Calculated properties

Q: What does OFR2 give for a substitutional Pt impurity at the Ni site (next to 6 Al and 7 Ni) in orthorhombic Ni₅Al₃ (space group Cmmm, No. 65) (1 in 20)?
A: The N(E) within ~0.4 eV of EF is 0.451 states/eV per atom.

Q: What does TM give for neutral antisite Ta on the Mo sublattice in tetragonal Ta₃Mo (space group I4/mmm, No. 139) (32-atom cell)?
A: The N(E) within ~0.4 eV of EF is 1.110 states/eV per atom.

Q: What does HSE06 give for a neutral Au-site vacancy (site 2 of 5) in tetragonal Au₁₂CuIn₃ (space group P4/mmm, No. 123) (32-atom cell)?
A: The N(E) within ~0.4 eV of EF is 0.275 states/eV per atom.

Q: What does HSE06 give for rhombohedral La₂PtSe (space group R-3m, No. 166)?
A: The N(E) within ~0.4 eV of EF is 0.567 states/eV per atom.

Task: estimate the HSE06 result for a substitutional Zr impurity at the Ca site in cubic CaAgZn₄ (space group F-43m, No. 216) (1 in 4).
Answer: N(E) within ~0.4 eV of EF 0.350 states/eV per atom

Task: estimate the r²SCAN result for a substitutional Y impurity at the Lu site in cubic Ba₂LuWO₆ (space group Fm-3m, No. 225) (1 in 4).
Answer: N(E) within ~0.4 eV of EF 0.317 states/eV per atom

Q: What does GGA-PBEsol give for monoclinic CrMo₂C₂ (space group C2/m, No. 12)?
A: The N(E) within ~0.4 eV of EF is 0.781 states/eV per atom, the spin polarization around the Fermi energy is 24.83 %, the G_VRH is 110.5 GPa, the Young's modulus (Voigt–Reuss–Hill average) is 293.6 GPa, the maximum site-projected spin moment is 1.145 μ_B and the ν (Hill average) is 0.328.

Q: What does GGA-PBEsol give for Si substituting for C (site 3 of 3) in Ti8C5 (space group R-3m) (1 in 10) (remark: doubtful: the average over energy may be far from the value at the Fermi level itself, and can even change the other way)?
A: The N(E) within ~0.4 eV of EF is 0.540 states/eV per atom.